r2SCAN run on Na6ZnS4 (P63mc) finished: frequency of the highest polar LO mode = 327 cm-1
r2SCAN run on weberite cadmium pyroantimonate finished: frequency of the highest polar LO mode = 838 cm-1
r2SCAN run on InGaS₃ (P6₁) finished: frequency of the highest polar LO mode = 392 cm-1
r2SCAN run on cesium hexafluorogermanate (Fm3̄m) finished: frequency of the highest polar LO mode = 618 cm-1
r2SCAN run on In2TiO5 (Pnma) finished: frequency of the highest polar LO mode = 846 cm-1
r2SCAN+U and HSE06 run on bonshtedtite (sodium iron carbonophosphate) finished: frequency of the highest polar LO mode = 1588 cm-1
r2SCAN run on γ-zinc phosphate finished: frequency of the highest polar LO mode = 1167 cm-1
r2SCAN+rVV10 and HSE06 run on C₁₆H₁₂MnN₂O₄ (P1̄) finished: frequency of the highest polar LO mode = 3201 cm-1
r2SCAN and HSE06 run on CaMn2As2 (P-3m1) finished: frequency of the highest polar LO mode = 265 cm-1
r2SCAN+U+rVV10 and HSE06 run on Rb4MnBr6 (R-3c) finished: frequency of the highest polar LO mode = 175 cm-1
r2SCAN run on potassium aluminum molybdate (P3̄m1) finished: frequency of the highest polar LO mode = 1011 cm-1
r2SCAN run on BaNbF₇ (P2₁/m) finished: frequency of the highest polar LO mode = 671 cm-1
r2SCAN run on Ho₃TaO₇ (C222₁) finished: frequency of the highest polar LO mode = 899 cm-1
r2SCAN and HSE06 run on Na₅GdMo₄O₁₆ (I4₁/a) finished: frequency of the highest polar LO mode = 951 cm-1
r2SCAN and r2SCAN+rVV10 run on TlNdS2 (R-3m) finished: frequency of the highest polar LO mode = 279 cm-1
r2SCAN run on SrP8N14 (Cmcm) finished: frequency of the highest polar LO mode = 1579 cm-1
r2SCAN and r2SCAN+rVV10 run on BaSeF (C2/m) finished: frequency of the highest polar LO mode = 327 cm-1
r2SCAN and r2SCAN+rVV10 run on CsSbS₆ (P2₁/c) finished: frequency of the highest polar LO mode = 487 cm-1
r2SCAN and r2SCAN+rVV10 run on cubic CsSnBr3 (Pm-3m) finished: frequency of the highest polar LO mode = 162 cm-1
r2SCAN run on FeP4 (C2221) finished: frequency of the highest polar LO mode = 527 cm-1
r2SCAN run on Ca₁₁Al₁₄O₃₂ (C2) finished: frequency of the highest polar LO mode = 987 cm-1
r2SCAN and r2SCAN+rVV10 run on Pb6LaO7Cl (C2/m) finished: frequency of the highest polar LO mode = 564 cm-1
r2SCAN and PBEsol+U run on MgV2Se4 (C2/m) finished: frequency of the highest polar LO mode = 321 cm-1
r2SCAN run on RuAl₂ (Fddd) finished: frequency of the highest polar LO mode = 423 cm-1
r2SCAN and r2SCAN+rVV10 run on MoSe2 (P-6m2) finished: frequency of the highest polar LO mode = 355 cm-1
r2SCAN run on SrPdPt₂O₆ (Cmmm) finished: frequency of the highest polar LO mode = 668 cm-1
r2SCAN run on Al4B6O15 (R3) finished: frequency of the highest polar LO mode = 1499 cm-1
r2SCAN and r2SCAN+rVV10 run on Ba3SeS2 (Immm) finished: frequency of the highest polar LO mode = 242 cm-1
r2SCAN+rVV10 and PBEsol+U run on In2VTe4 (P-3m1) finished: frequency of the highest polar LO mode = 219 cm-1
r2SCAN and r2SCAN+rVV10 run on RbBS₂ (R3̄c) finished: frequency of the highest polar LO mode = 927 cm-1
r2SCAN run on Ag₃AuO₂ (R3̄m) finished: frequency of the highest polar LO mode = 591 cm-1
r2SCAN run on Mg2V2O7 (P-1) finished: frequency of the highest polar LO mode = 1052 cm-1